First-principles data

AM05 gives FeIr3 (P6_3/mmc, hexagonal) (remark: not the ground state) a theoretical Eg of 0.00 eV.
TPSSh gives InAl2NP2 (I-4m2) (-1.5% uniaxial strain along [001]) a theoretical Eg of 1.05 eV.
HSE06 gives Cd4SnS5 (I4/mmm) a theoretical Eg of 0.00 eV.
HSE06 predicts that Mg2CdSc6Ga3 (Cmmm) has a theoretical Eg of 0.00 eV.
HSE06 gives Li2B2ZrO6 (R-3m, rhombohedral) a theoretical Eg of 4.79 eV.
LC-ωPBE gives Al2PSb (R3m) (+1.2% biaxial strain in the (0001) plane) a theoretical Eg of 5.52 eV.
HSE06 predicts that ordered Mg0.2Cd0.8S (I-4, tetragonal) has a theoretical Eg of 2.54 eV.
HISS predicts that TaNb2N3 (Cm) has a theoretical Eg of 0.00 eV.
AM05 gives Ba2AlTaO6 (Fm-3m) a theoretical Eg of 3.60 eV.
Experiment gives unstrained SiC (4H, P63mc) a band gap of 3.23 eV (300 K). LDA predicts that SiC (P42/mnm) (-2% uniaxial strain along [100]) has a theoretical Eg of 1.93 eV.
r²SCAN gives HfNiBi (F-43m, cubic) (-3% biaxial strain in the (110) plane) a theoretical Eg of 0.00 eV.
BEEF-vdW gives Ag3BiS4 (I-42m, tetragonal) a theoretical Eg of 0.00 eV.
PBEsol predicts that LuNiSiN (P4/nmm, tetragonal) has a theoretical Eg of 0.00 eV.
r2SCAN-L predicts that ordered Tl2S0.5Se0.5 (C2/m, monoclinic) (remark: doubtful: so small a gap may close between the k-points) has a theoretical Eg of 0.02 eV.
GW (G0W0 from r2SCAN) predicts that KLiZnSe2 (I-4m2, tetragonal) has a theoretical Eg of 3.39 eV.
M06-SX predicts that Mg5ZnO6 (R32, rhombohedral) (-1% biaxial strain in the (0001) plane) has a theoretical Eg of 4.88 eV.